Simulation summary

When double perovskite LiSr2ReO6 (I4/m, #87) (gap: HSE06, wavelength: 2000, pitch: 900, height: 1000) is calculated with Meep, on r2SCAN+rVV10 with the gap of HSE06, the efficiency η of a metalens zone (λ = 2000 nm) is 40.7 %.
When monoclinic Ba2Bi2O5 (P2_1/c, #14) (gap: HSE06, wavelength: 2000, pitch: 900, height: 1000) is calculated with Meep, on r2SCAN+rVV10 with the gap of HSE06, the efficiency η of a metalens zone (λ = 2000 nm) is 38.4 %.